Mg<sub>2</sub>Sc<sub>2</sub>Si<sub>2</sub>O (space group I4/mmm) was studied in SevenNet-l3i5 (machine-learned potential), where its bulk modulus equals 70 GPa.

Within GGA-PBEsol, NaAgAsCl<sub>6</sub> (space group C2) is found to have a bulk modulus of 16 GPa.

Within PET-MAD-S 1.6 (machine-learned potential), Sc<sub>2</sub>Zr<sub>3</sub>Zn<sub>2</sub> (space group R3m) is found to have a bulk modulus of 73 GPa.

Within SevenNet-0 (machine-learned potential), Na<sub>2</sub>Cu<sub>2</sub>ZrTe<sub>4</sub> (space group C2/m) is found to have a bulk modulus of 33 GPa.

the beryllium silver tin sulfide BeAg2SnS4 (space group I-42m, tetragonal) was studied in GGA-PBEsol, where its bulk modulus equals 70 GPa.

YZrLi2 (space group Fm-3m) was studied in SevenNet-l3i5 (machine-learned potential), where its bulk modulus equals 40 GPa.

KNaSn<sub>2</sub>Bi<sub>2</sub> (space group P4mm) was studied in GGA-PBEsol, where its bulk modulus equals 20 GPa.

Within GGA-PBEsol, Sr<sub>2</sub>CaCo<sub>3</sub>Si<sub>6</sub> (space group C2/m) is found to have a bulk modulus of 94 GPa.

SrCaS2 (space group R-3m) was studied in AM05, where its bulk modulus equals 55 GPa.

Within HSE12, SrPdP (space group I4<sub>1</sub>md) is found to have a bulk modulus of 82 GPa.

Within GGA-PBEsol, MoIrCuAl3 (space group P2/m) is found to have a bulk modulus of 128 GPa.

Within GGA-PBEsol, Tl<sub>3</sub>BiTe<sub>4</sub> (space group I4/mmm) is found to have a bulk modulus of 40 GPa.

Within HSE, La<sub>2</sub>CuGe (space group Fm-3m) is found to have a bulk modulus of 60 GPa.

Within SevenNet-l3i5+D3(BJ) (machine-learned potential), Ga<sub>4</sub>NAs<sub>2</sub>Sb (space group I-4) is found to have a bulk modulus of 67 GPa.

In<sub>4</sub>AlP<sub>5</sub> (space group I-4m2) was studied in PET-OMAD-S (machine-learned potential), where its bulk modulus equals 68 GPa.

Within GGA-PBEsol, MgIn<sub>3</sub>Ga<sub>2</sub>O<sub>8</sub> (space group Imm2) is found to have a bulk modulus of 148 GPa.